Calculated properties

We ran HSE06@PBE on a freestanding sheet of BAs (P$\bar{6}$m2, hexagonal) (3 layers) and found that its ionization energy is 5.05 eV. We ran DFT (LDA) on a freestanding sheet of Sc$_{2}$Te$_{3}$ (R$\bar{3}$m, rhombohedral) (1 layer) and found that its ionization energy is 5.42 eV. We ran DFT (r2SCAN) on a freestanding sheet of MgP$_{2}$TiS$_{6}$ (C2, monoclinic) (2 layers) (remark: not the ground state) and found that its ionization energy is 4.67 eV. We ran HSE06@PBE on the (010) facet of LiNaSb$_{2}$Se$_{4}$ (Cm, monoclinic) (5.7 Å film) and found that its ionization energy is 5.17 eV.